{"formula": "Sr2ErTaO6", "sg": "P21/c", "xc": "r²SCAN", "remark": "4f levels left out", "calculated minimum direct energy gap [eV]": 4.49}
{"formula": "BaHgO2", "sg": "R-3m", "xc": "HSE06", "calculated minimum direct energy gap [eV]": 4.02, "calculated SOC-corrected band gap [eV]": 3.94}
{"formula": "K2Ba2Te2O9", "sg": "P63/mmc", "xc": "HSE06", "calculated minimum direct energy gap [eV]": 4.58, "calculated SOC-corrected band gap [eV]": 4.59}
{"formula": "lizardite-1T (Mg3Si2O5(OH)4)", "xc": "HSE06", "calculated minimum direct energy gap [eV]": 6.28}
{"formula": "Sr3Ga2O6", "sg": "P21/c", "xc": "HSE06", "calculated minimum direct energy gap [eV]": 4.28}
{"formula": "Ti3GeO7", "sg": "P21/m", "xc": "HSE06", "calculated minimum direct energy gap [eV]": 3.25, "calculated SOC-corrected band gap [eV]": 3.01}
{"formula": "Na2AgF4", "sg": "P21/c", "xc": "HSE06", "calculated minimum direct energy gap [eV]": 3.14}
{"formula": "YSbSe3", "sg": "P21/m", "xc": "HSE06", "calculated minimum direct energy gap [eV]": 1.82, "calculated SOC-corrected band gap [eV]": 1.32}